First-principles data

crystal  space group  case  theory  remark  result  expt.
In1 Pt1 S4  P-1  -  r2SCAN+rVV10  -  computed least direct gap 0.63 eV  -
O1 Sn2 Ti6  I4/mmm  -  r2SCAN  -  largest atomic moment 0.50 μB; magnetisation 0.00 T; size of the spin polarisation at Fermi level 0.00 %; lead of parallel spins over the best other order -23 meV per magnetic atom  -
orthorhombic barium silicide  -  -  LAK  -  computed band gap 1.3 eV  band gap 1.3 eV (orthorhombic, BaSi2 type, 300 K, indirect; one of two listed values)
MgHg3O4  C2  -  r2SCAN+rVV10  -  computed least direct gap 1.57 eV  -
Ba3 Cu1 O9 Ru2  Cmcm  -  HSE06  -  computed least direct gap 2.64 eV  -
Cu2PtSi  P21/m  -  r2SCAN  -  volume 13 Å³/atom  -
PtAlCrSe4  P3m1  -  r2SCAN+rVV10  the magnetic order is undecided  magnetic moment 0.4 μB/atom  -
Ge3As6S  Cm  -  r2SCAN+rVV10  -  volume 25 Å³/atom  -
ThVO3  Pnma  double counting: following, bands: r2scan, kelvin: 600  r2SCAN+DMFT at 600 K  -  magnetic ions' share of the states at the poorer edge of the gap by DMFT, taken as 0 if there is no gap or a wide band sets it 56 %  -
B2 Ho1 Ru1  Pnma  -  r2SCAN  -  density 9.76 g/cm³; energy above competing phases -9 meV/atom; states at Fermi level 0.61 per eV per atom  -
Nb1 Ni3 Se5  P4/mmm  -  r2SCAN+rVV10  -  largest atomic moment 0.99 μB; magnetisation 0.00 T; size of the spin polarisation at Fermi level 0.00 %; lead of parallel spins over the best other order -57 meV per magnetic atom  -
Se7 Sn4  C2  -  vdW-DF3-opt2  -  density 5.71 g/cm³; energy above competing phases 48 meV/atom  -
Mg1 P5 Pt1 Sc3  P3m1  -  r2SCAN+rVV10  -  volume 18 Å³/atom  -
Ba8 Cu3 Nb5 O24  Amm2  -  r2SCAN  -  density 6.43 g/cm³; energy above competing phases 39 meV/atom; cohesive energy 5.97 eV/atom; states at Fermi level 0.09 per eV per atom  -
Br2 Cl4 O1 Ru2  Cm  (001) face  r2SCAN+rVV10  -  surface energy 0.1 J/m2  -
1T-TiSe2  P-3m1  -  r2SCAN+D4  -  shear modulus 23 GPa; Young's modulus 56 GPa  -
Cl6 Mo1 Ni1  R-3  u: 6.5, double counting: following, kelvin: 600  PBEsol+DMFT at 600 K with U = 6.5 eV, paramagnetic  -  paramagnet's gap by DMFT 0.0 eV; paramagnet's largest lasting local moment along one axis by DMFT 1.90 μB; largest instantaneous local moment along one axis by DMFT 2.37 μB  -
B3 Co1 Nb1 W2  Cmcm  -  r2SCAN  the magnetic order is undecided  magnetic moment 0.0 μB/atom  -
CaSiO3  C2/c  -  r2SCAN  -  formation energy -3.2 eV/atom  CaSiO3 (phase not stated): formation enthalpy -1584 kJ/mol, or -3.283 eV/atom (298 K)
ScCo6In4Ga2  P6/mmm  -  PBEsol  -  density 8.74 g/cm³; energy above competing phases 56 meV/atom; states at Fermi level 1.41 per eV per atom  -
Ni5O5·H2O  P-1  -  r2SCAN+U+rVV10  -  largest atomic moment 1.66 μB; magnetisation 0.00 T; lead of parallel spins over the best other order -108 meV per magnetic atom  -
V11MnGa6N6  P31m  -  r2SCAN  -  shear modulus 113 GPa; Young's modulus 272 GPa  -
Ga4 Ge3  Pm  -  r2SCAN  -  density 5.61 g/cm³; energy above competing phases 46 meV/atom; cohesive energy 3.24 eV/atom; states at Fermi level 0.20 per eV per atom  -
manganese(IV) oxide (MnO2)  P-31m  -  r2SCAN  -  shear modulus 155 GPa; Young's modulus 386 GPa  -